Relaxed structures from a DFT study of Y on Ga's site at the threading edge (a-type) dislocation in GaN (P63mc)

They can include metastable forms and reference structures, such as a clean host or a free molecule. Learned potentials proposed many of the starting structures, and made any amorphous part.

The defect in the perfect supercell (Ga335N336Y, charge -2), relaxed in r2SCAN:
672
Lattice="17.5099 -19.2996 0 20.6935 19.2996 0 0 0 10.3674" pbc="T T T"
N 22.291 -14.701 1.946
N 11.138 -11.945 1.948
N 14.319 -11.938 1.95
N 17.51 -11.94 1.945
N 20.701 -11.938 1.95
N 23.882 -11.944 1.948
N 9.549 -9.19 1.948
N 12.73 -9.185 1.948
N 15.917 -9.185 1.948
N 19.104 -9.185 1.948
N 22.29 -9.184 1.948
N 25.471 -9.188 1.948
N 7.959 -6.435 1.948
N 11.141 -6.431 1.948
N 14.326 -6.43 1.948
N 17.51 -6.43 1.948
N 20.695 -6.43 1.948
N 23.879 -6.43 1.948
N 27.061 -6.433 1.948
N 30.243 -6.436 1.948
N 6.37 -3.68 1.948
N 9.552 -3.676 1.948
N 12.735 -3.675 1.948
N 15.919 -3.674 1.948
N 19.102 -3.674 1.948
N 22.285 -3.674 1.948
N 25.468 -3.675 1.948
N 28.65 -3.677 1.948
N 31.833 -3.681 1.948
N 4.782 -0.923 1.945
N 7.964 -0.919 1.948
N 11.146 -0.919 1.948
N 14.328 -0.918 1.948
N 17.511 -0.918 1.948
N 20.693 -0.918 1.948
N 23.875 -0.918 1.948
N 27.057 -0.919 1.948
N 30.239 -0.92 1.948
N 33.421 -0.924 1.945
N 6.379 1.84 1.95
N 9.559 1.839 1.948
N 12.739 1.839 1.948
N 15.92 1.838 1.948
N 19.102 1.838 1.948
N 22.283 1.838 1.948
N 25.464 1.838 1.948
N 28.645 1.839 1.948
N 31.824 1.839 1.95
N 7.964 4.597 1.948
N 11.146 4.595 1.948
N 14.328 4.595 1.948
N 17.51 4.594 1.948
N 20.693 4.594 1.948
N 23.875 4.594 1.948
N 27.057 4.595 1.948
N 30.239 4.596 1.948
N 33.422 4.598 1.946
N 15.918 7.35 1.948
N 19.101 7.35 1.948
N 22.284 7.35 1.948
N 9.554 7.353 1.948
N 12.736 7.351 1.948
N 25.467 7.35 1.948
N 28.65 7.352 1.948
N 11.143 10.108 1.948
N 14.325 10.105 1.948
N 17.509 10.105 1.948
N 20.693 10.105 1.948
N 23.876 10.105 1.948
N 27.06 10.106 1.948
N 15.915 12.858 1.948
N 19.101 12.86 1.948
N 22.285 12.86 1.948
N 25.471 12.859 1.948
N 17.505 15.611 1.95
N 20.693 15.616 1.946
N 23.881 15.612 1.95
N 15.918 -14.697 1.952
N 19.102 -14.697 1.952
N 1.598 -0.923 1.952
N 36.605 -0.923 1.952
N 3.19 1.834 1.952
N 35.013 1.834 1.952
N 17.51 -17.462 2.131
Ga 14.322 -15.622 2.58
Ga 17.51 -15.604 2.64
Ga 20.698 -15.621 2.58
Ga 12.73 -12.864 2.587
Ga 15.915 -12.853 2.586
Ga 19.105 -12.853 2.586
Ga 22.29 -12.863 2.587
Ga 11.141 -10.107 2.587
Ga 14.323 -10.1 2.588
Ga 17.51 -10.102 2.586
Ga 20.697 -10.1 2.588
Ga 23.88 -10.106 2.587
Ga 27.062 -10.109 2.587
Ga 9.551 -7.352 2.587
Ga 25.469 -7.351 2.587
Ga 28.651 -7.354 2.587
Ga 12.733 -7.348 2.587
Ga 15.918 -7.347 2.587
Ga 19.103 -7.347 2.587
Ga 22.287 -7.347 2.587
Ga 4.781 -4.603 2.588
Ga 7.962 -4.597 2.587
Ga 11.144 -4.594 2.587
Ga 14.327 -4.593 2.587
Ga 17.51 -4.592 2.587
Ga 20.694 -4.592 2.587
Ga 23.877 -4.593 2.587
Ga 27.059 -4.596 2.587
Ga 30.241 -4.598 2.587
Ga 3.193 -1.848 2.586
Ga 6.373 -1.841 2.586
Ga 9.555 -1.838 2.587
Ga 12.737 -1.837 2.587
Ga 15.919 -1.837 2.587
Ga 19.102 -1.837 2.587
Ga 22.284 -1.837 2.587
Ga 25.466 -1.838 2.587
Ga 28.648 -1.84 2.587
Ga 31.83 -1.842 2.586
Ga 35.01 -1.849 2.586
Ga 1.608 0.909 2.64
Ga 4.789 0.915 2.586
Ga 7.969 0.918 2.588
Ga 11.148 0.919 2.587
Ga 14.329 0.919 2.587
Ga 17.511 0.919 2.587
Ga 20.692 0.919 2.587
Ga 23.874 0.919 2.587
Ga 27.055 0.918 2.587
Ga 30.234 0.917 2.588
Ga 33.414 0.915 2.586
Ga 36.594 0.909 2.64
Ga 6.372 3.678 2.587
Ga 9.555 3.677 2.587
Ga 12.737 3.676 2.587
Ga 15.919 3.676 2.587
Ga 19.101 3.676 2.587
Ga 22.284 3.676 2.587
Ga 25.466 3.676 2.587
Ga 28.648 3.676 2.587
Ga 31.831 3.677 2.587
Ga 7.962 6.435 2.587
Ga 11.144 6.433 2.587
Ga 14.327 6.432 2.587
Ga 17.51 6.432 2.587
Ga 20.693 6.431 2.587
Ga 23.876 6.432 2.587
Ga 27.058 6.432 2.587
Ga 30.241 6.434 2.587
Ga 12.734 9.188 2.587
Ga 15.917 9.187 2.587
Ga 19.101 9.187 2.587
Ga 22.285 9.187 2.587
Ga 25.468 9.188 2.587
Ga 28.652 9.189 2.587
Ga 14.323 11.942 2.587
Ga 17.509 11.942 2.587
Ga 20.693 11.942 2.587
Ga 23.877 11.943 2.587
Ga 27.063 11.943 2.587
Ga 15.912 14.696 2.588
Ga 19.101 14.698 2.587
Ga 22.286 14.698 2.587
Ga 20.693 17.456 2.58
N 14.32 -15.62 4.533
N 20.7 -15.62 4.533
N 12.731 -12.864 4.54
N 15.915 -12.853 4.537
N 19.105 -12.853 4.537
N 22.289 -12.863 4.54
N 11.141 -10.108 4.539
N 14.324 -10.101 4.54
N 17.51 -10.103 4.54
N 20.696 -10.1 4.54
N 23.879 -10.107 4.539
N 27.061 -10.109 4.54
N 9.552 -7.352 4.539
N 25.469 -7.351 4.539
N 28.651 -7.354 4.539
N 12.734 -7.348 4.539
N 15.918 -7.347 4.539
N 19.102 -7.347 4.539
N 22.287 -7.347 4.539
N 4.781 -4.602 4.54
N 7.962 -4.597 4.539
N 11.144 -4.594 4.539
N 14.327 -4.593 4.539
N 17.511 -4.592 4.539
N 20.694 -4.592 4.539
N 23.877 -4.593 4.539
N 27.058 -4.596 4.539
N 30.241 -4.598 4.539
N 3.193 -1.848 4.537
N 6.373 -1.841 4.54
N 9.555 -1.839 4.539
N 12.737 -1.837 4.539
N 15.919 -1.837 4.539
N 19.102 -1.836 4.539
N 22.284 -1.837 4.539
N 25.466 -1.838 4.539
N 28.648 -1.84 4.539
N 31.83 -1.842 4.54
N 35.01 -1.848 4.537
N 4.788 0.915 4.537
N 7.968 0.918 4.54
N 11.148 0.919 4.54
N 14.329 0.919 4.539
N 17.511 0.919 4.539
N 20.693 0.919 4.539
N 23.874 0.919 4.539
N 27.055 0.918 4.54
N 30.235 0.917 4.54
N 33.415 0.915 4.537
N 6.372 3.678 4.54
N 9.554 3.676 4.539
N 12.737 3.676 4.539
N 15.919 3.676 4.539
N 19.101 3.676 4.539
N 22.284 3.676 4.539
N 25.466 3.676 4.54
N 28.649 3.676 4.54
N 31.832 3.677 4.54
N 7.961 6.434 4.54
N 11.144 6.433 4.54
N 14.327 6.432 4.54
N 17.51 6.432 4.539
N 20.693 6.432 4.539
N 23.876 6.432 4.54
N 27.059 6.433 4.54
N 30.242 6.434 4.54
N 12.733 9.188 4.539
N 15.917 9.188 4.54
N 19.101 9.188 4.54
N 22.285 9.188 4.54
N 25.469 9.188 4.54
N 28.653 9.189 4.54
N 14.323 11.943 4.54
N 17.508 11.943 4.54
N 20.693 11.943 4.54
N 23.878 11.944 4.54
N 27.063 11.944 4.54
N 15.912 14.697 4.54
N 19.1 14.699 4.54
N 22.286 14.699 4.54
N 20.693 17.454 4.533
N 17.51 -15.608 4.591
N 1.605 0.911 4.591
N 36.598 0.911 4.591
Ga 17.51 -17.462 5.208
Ga 15.901 -14.689 5.178
Ga 19.118 -14.688 5.178
Ga 22.291 -14.701 5.178
Ga 11.139 -11.945 5.178
Ga 14.321 -11.938 5.177
Ga 17.51 -11.941 5.179
Ga 20.699 -11.938 5.177
Ga 23.881 -11.944 5.178
Ga 9.55 -9.19 5.178
Ga 12.731 -9.185 5.178
Ga 15.917 -9.185 5.178
Ga 19.103 -9.185 5.178
Ga 22.289 -9.184 5.178
Ga 25.47 -9.189 5.178
Ga 7.96 -6.435 5.178
Ga 11.142 -6.431 5.178
Ga 14.326 -6.43 5.178
Ga 17.51 -6.429 5.178
Ga 20.694 -6.43 5.178
Ga 23.878 -6.43 5.178
Ga 27.06 -6.433 5.178
Ga 30.242 -6.436 5.178
Ga 6.37 -3.679 5.178
Ga 9.553 -3.676 5.178
Ga 12.736 -3.675 5.178
Ga 15.919 -3.674 5.178
Ga 19.102 -3.674 5.178
Ga 22.285 -3.674 5.178
Ga 25.468 -3.675 5.178
Ga 28.65 -3.677 5.178
Ga 31.832 -3.68 5.178
Ga 1.597 -0.942 5.178
Ga 4.781 -0.922 5.179
Ga 7.964 -0.92 5.178
Ga 11.146 -0.919 5.178
Ga 14.328 -0.918 5.178
Ga 17.511 -0.918 5.178
Ga 20.693 -0.918 5.178
Ga 23.875 -0.918 5.178
Ga 27.057 -0.919 5.178
Ga 30.239 -0.921 5.178
Ga 33.422 -0.923 5.179
Ga 36.606 -0.942 5.178
Ga 3.206 1.845 5.178
Ga 6.378 1.839 5.177
Ga 9.557 1.839 5.178
Ga 12.738 1.838 5.178
Ga 15.92 1.838 5.178
Ga 19.102 1.838 5.178
Ga 22.283 1.838 5.178
Ga 25.465 1.838 5.178
Ga 28.645 1.838 5.178
Ga 31.825 1.838 5.177
Ga 34.997 1.844 5.178
Ga 7.963 4.597 5.178
Ga 11.145 4.595 5.178
Ga 14.328 4.595 5.178
Ga 17.51 4.594 5.178
Ga 20.693 4.594 5.178
Ga 23.875 4.595 5.178
Ga 27.058 4.595 5.178
Ga 30.24 4.596 5.178
Ga 33.422 4.598 5.178
Ga 9.553 7.353 5.178
Ga 12.735 7.351 5.178
Ga 15.918 7.35 5.178
Ga 19.101 7.35 5.178
Ga 22.284 7.35 5.178
Ga 25.467 7.351 5.178
Ga 28.65 7.352 5.178
Ga 11.143 10.108 5.178
Ga 14.325 10.106 5.178
Ga 17.509 10.106 5.178
Ga 20.693 10.106 5.178
Ga 23.877 10.106 5.178
Ga 27.061 10.106 5.178
Ga 15.915 12.86 5.178
Ga 19.101 12.861 5.178
Ga 22.285 12.861 5.178
Ga 25.471 12.86 5.178
Ga 17.504 15.613 5.177
Ga 20.693 15.617 5.178
Ga 23.882 15.614 5.177
N 15.892 -14.682 7.121
N 19.128 -14.682 7.121
N 22.294 -14.7 7.133
N 11.137 -11.944 7.131
N 14.317 -11.935 7.129
N 17.51 -11.941 7.133
N 20.703 -11.934 7.129
N 23.883 -11.943 7.131
N 9.548 -9.19 7.131
N 12.729 -9.183 7.13
N 15.917 -9.184 7.131
N 19.104 -9.184 7.131
N 22.291 -9.183 7.13
N 25.472 -9.188 7.131
N 7.959 -6.435 7.131
N 11.141 -6.43 7.131
N 14.326 -6.43 7.131
N 17.51 -6.429 7.131
N 20.695 -6.429 7.131
N 23.879 -6.429 7.131
N 27.061 -6.433 7.131
N 30.243 -6.436 7.131
N 6.37 -3.68 7.131
N 9.552 -3.676 7.131
N 12.735 -3.675 7.131
N 15.919 -3.674 7.131
N 19.102 -3.674 7.131
N 22.285 -3.674 7.131
N 25.468 -3.675 7.131
N 28.65 -3.678 7.131
N 31.832 -3.681 7.131
N 1.598 -0.953 7.121
N 36.604 -0.954 7.121
N 4.78 -0.922 7.133
N 7.964 -0.92 7.131
N 11.146 -0.919 7.131
N 14.328 -0.918 7.131
N 17.511 -0.918 7.131
N 20.693 -0.918 7.131
N 23.875 -0.918 7.131
N 27.057 -0.919 7.131
N 30.238 -0.921 7.131
N 33.422 -0.923 7.133
N 3.216 1.849 7.121
N 6.383 1.84 7.129
N 9.56 1.839 7.13
N 12.739 1.839 7.131
N 15.92 1.838 7.131
N 19.102 1.838 7.131
N 22.283 1.838 7.131
N 25.464 1.838 7.131
N 28.643 1.839 7.13
N 31.82 1.839 7.129
N 34.987 1.849 7.121
N 7.965 4.597 7.131
N 11.147 4.595 7.131
N 14.328 4.595 7.131
N 17.511 4.594 7.131
N 20.693 4.594 7.131
N 23.875 4.594 7.131
N 27.056 4.595 7.131
N 30.238 4.596 7.131
N 33.42 4.599 7.133
N 15.918 7.35 7.131
N 19.101 7.349 7.131
N 22.284 7.35 7.131
N 9.554 7.353 7.131
N 12.736 7.351 7.131
N 25.467 7.35 7.131
N 28.649 7.352 7.131
N 11.144 10.108 7.131
N 14.325 10.104 7.131
N 17.509 10.104 7.131
N 20.693 10.104 7.131
N 23.877 10.105 7.131
N 27.06 10.105 7.131
N 15.915 12.857 7.13
N 19.1 12.859 7.131
N 22.286 12.859 7.131
N 25.471 12.858 7.13
N 17.503 15.608 7.129
N 20.693 15.613 7.133
N 23.883 15.608 7.129
N 17.51 -17.462 7.21
Ga 17.51 -15.554 7.733
Ga 1.652 0.884 7.733
Ga 36.551 0.884 7.733
Ga 14.318 -15.619 7.773
Ga 20.702 -15.619 7.773
Ga 12.73 -12.861 7.769
Ga 22.29 -12.86 7.769
Ga 15.908 -12.846 7.772
Ga 19.111 -12.846 7.772
Ga 11.14 -10.107 7.77
Ga 14.321 -10.098 7.769
Ga 17.51 -10.1 7.77
Ga 20.699 -10.098 7.769
Ga 23.88 -10.105 7.77
Ga 27.062 -10.109 7.77
Ga 9.551 -7.352 7.77
Ga 25.469 -7.351 7.77
Ga 28.651 -7.354 7.77
Ga 12.733 -7.347 7.77
Ga 15.918 -7.347 7.77
Ga 19.103 -7.346 7.77
Ga 22.288 -7.346 7.77
Ga 4.782 -4.606 7.769
Ga 7.962 -4.598 7.77
Ga 11.144 -4.593 7.77
Ga 14.327 -4.592 7.77
Ga 17.51 -4.592 7.77
Ga 20.694 -4.592 7.77
Ga 23.877 -4.592 7.77
Ga 27.059 -4.596 7.77
Ga 30.24 -4.599 7.77
Ga 3.196 -1.857 7.772
Ga 35.007 -1.857 7.772
Ga 6.374 -1.842 7.77
Ga 9.555 -1.839 7.77
Ga 12.737 -1.837 7.77
Ga 15.919 -1.837 7.77
Ga 19.102 -1.836 7.77
Ga 22.284 -1.837 7.77
Ga 25.466 -1.838 7.77
Ga 28.647 -1.84 7.77
Ga 31.828 -1.843 7.77
Ga 4.798 0.917 7.772
Ga 7.971 0.918 7.769
Ga 11.149 0.919 7.77
Ga 14.33 0.919 7.77
Ga 17.511 0.919 7.77
Ga 20.692 0.919 7.77
Ga 23.874 0.919 7.77
Ga 27.054 0.919 7.77
Ga 30.232 0.918 7.769
Ga 33.405 0.917 7.772
Ga 6.375 3.678 7.769
Ga 9.556 3.677 7.77
Ga 12.737 3.676 7.77
Ga 15.919 3.676 7.77
Ga 19.101 3.676 7.77
Ga 22.284 3.675 7.77
Ga 25.466 3.676 7.77
Ga 28.647 3.676 7.77
Ga 31.828 3.677 7.769
Ga 7.963 6.435 7.77
Ga 11.145 6.433 7.77
Ga 14.327 6.432 7.77
Ga 17.51 6.431 7.77
Ga 20.693 6.431 7.77
Ga 23.876 6.432 7.77
Ga 27.058 6.432 7.77
Ga 30.241 6.434 7.77
Ga 12.734 9.188 7.77
Ga 15.917 9.187 7.77
Ga 19.101 9.187 7.77
Ga 22.285 9.187 7.77
Ga 25.468 9.188 7.77
Ga 28.652 9.189 7.77
Ga 14.323 11.941 7.77
Ga 17.508 11.942 7.77
Ga 20.693 11.942 7.77
Ga 23.878 11.942 7.77
Ga 27.063 11.942 7.77
Ga 15.911 14.693 7.769
Ga 19.099 14.696 7.769
Ga 22.287 14.696 7.769
Ga 20.693 17.451 7.773
N 14.326 -15.624 9.731
N 20.694 -15.623 9.731
N 17.51 -15.376 9.65
N 12.728 -12.861 9.723
N 22.292 -12.86 9.723
N 15.893 -12.805 9.723
N 19.127 -12.804 9.723
N 11.14 -10.106 9.723
N 14.317 -10.085 9.722
N 17.51 -10.089 9.722
N 20.704 -10.084 9.722
N 23.88 -10.105 9.723
N 27.062 -10.109 9.723
N 9.552 -7.353 9.723
N 25.469 -7.35 9.723
N 28.65 -7.355 9.723
N 12.732 -7.343 9.723
N 15.918 -7.342 9.723
N 19.103 -7.342 9.723
N 22.289 -7.342 9.723
N 4.791 -4.617 9.722
N 7.966 -4.6 9.723
N 11.145 -4.593 9.723
N 14.328 -4.591 9.723
N 17.511 -4.59 9.723
N 20.694 -4.59 9.723
N 23.877 -4.591 9.723
N 27.057 -4.596 9.723
N 30.237 -4.601 9.723
N 3.224 -1.891 9.723
N 34.979 -1.892 9.723
N 6.384 -1.848 9.722
N 9.559 -1.84 9.723
N 12.739 -1.837 9.723
N 15.92 -1.836 9.723
N 19.102 -1.836 9.723
N 22.284 -1.836 9.723
N 25.465 -1.838 9.723
N 28.643 -1.841 9.723
N 31.818 -1.849 9.722
N 1.805 0.796 9.651
N 36.397 0.795 9.65
N 4.841 0.911 9.723
N 7.985 0.916 9.722
N 11.154 0.919 9.723
N 14.331 0.919 9.723
N 17.511 0.92 9.723
N 20.692 0.92 9.723
N 23.872 0.919 9.723
N 27.049 0.918 9.723
N 30.217 0.915 9.722
N 33.362 0.91 9.723
N 6.376 3.679 9.723
N 9.557 3.677 9.723
N 12.738 3.676 9.723
N 15.919 3.676 9.723
N 19.102 3.676 9.723
N 22.283 3.676 9.723
N 25.465 3.676 9.723
N 28.646 3.677 9.723
N 31.827 3.678 9.723
N 7.964 6.436 9.723
N 11.145 6.433 9.723
N 14.327 6.432 9.723
N 17.51 6.431 9.723
N 20.693 6.431 9.723
N 23.875 6.432 9.723
N 27.058 6.433 9.723
N 30.24 6.435 9.723
N 12.733 9.187 9.723
N 15.917 9.187 9.723
N 19.101 9.186 9.723
N 22.285 9.186 9.723
N 25.469 9.187 9.723
N 28.653 9.188 9.723
N 14.32 11.938 9.723
N 17.508 11.941 9.723
N 20.693 11.94 9.723
N 23.878 11.941 9.723
N 27.066 11.939 9.723
N 15.902 14.682 9.722
N 19.099 14.694 9.723
N 22.287 14.694 9.723
N 20.693 17.461 9.731
Y 17.509 -17.462 10.294
Ga 22.294 -14.699 10.361
Ga 15.896 -14.631 10.36
Ga 19.124 -14.63 10.36
Ga 11.136 -11.944 10.362
Ga 14.305 -11.916 10.365
Ga 17.51 -11.925 10.358
Ga 20.715 -11.915 10.365
Ga 23.884 -11.943 10.362
Ga 9.549 -9.19 10.362
Ga 12.726 -9.177 10.363
Ga 15.915 -9.179 10.361
Ga 19.105 -9.178 10.361
Ga 22.294 -9.176 10.363
Ga 25.472 -9.188 10.362
Ga 7.961 -6.437 10.362
Ga 11.141 -6.429 10.362
Ga 14.325 -6.427 10.362
Ga 17.51 -6.427 10.362
Ga 20.695 -6.427 10.362
Ga 23.88 -6.427 10.362
Ga 27.06 -6.433 10.362
Ga 30.241 -6.438 10.362
Ga 6.374 -3.684 10.362
Ga 9.554 -3.676 10.362
Ga 12.736 -3.674 10.362
Ga 15.919 -3.673 10.362
Ga 19.102 -3.673 10.362
Ga 22.285 -3.673 10.362
Ga 25.468 -3.675 10.362
Ga 28.648 -3.678 10.362
Ga 31.828 -3.685 10.361
Ga 1.644 -0.976 10.36
Ga 36.558 -0.976 10.36
Ga 4.794 -0.93 10.358
Ga 7.97 -0.921 10.362
Ga 11.149 -0.919 10.362
Ga 14.329 -0.918 10.362
Ga 17.511 -0.918 10.362
Ga 20.693 -0.918 10.362
Ga 23.874 -0.918 10.362
Ga 27.055 -0.919 10.362
Ga 30.233 -0.922 10.361
Ga 33.408 -0.931 10.358
Ga 3.259 1.821 10.36
Ga 6.405 1.841 10.365
Ga 9.567 1.839 10.363
Ga 12.742 1.839 10.362
Ga 15.921 1.838 10.362
Ga 19.102 1.838 10.362
Ga 22.282 1.838 10.362
Ga 25.462 1.838 10.362
Ga 28.636 1.839 10.363
Ga 31.797 1.84 10.365
Ga 34.944 1.82 10.36
Ga 7.966 4.599 10.362
Ga 11.147 4.596 10.362
Ga 14.329 4.595 10.362
Ga 17.51 4.594 10.362
Ga 20.692 4.594 10.362
Ga 23.874 4.595 10.362
Ga 27.056 4.596 10.362
Ga 30.237 4.598 10.362
Ga 33.419 4.599 10.361
Ga 15.918 7.35 10.362
Ga 19.101 7.349 10.362
Ga 22.284 7.35 10.362
Ga 9.555 7.354 10.362
Ga 12.736 7.35 10.362
Ga 25.467 7.35 10.362
Ga 28.649 7.352 10.362
Ga 11.143 10.108 10.362
Ga 14.324 10.103 10.362
Ga 17.509 10.104 10.362
Ga 20.693 10.104 10.362
Ga 23.876 10.104 10.362
Ga 27.061 10.104 10.362
Ga 15.911 12.851 10.363
Ga 19.101 12.857 10.362
Ga 22.285 12.857 10.362
Ga 25.475 12.852 10.363
Ga 17.493 15.588 10.365
Ga 20.693 15.613 10.361
Ga 23.893 15.588 10.365
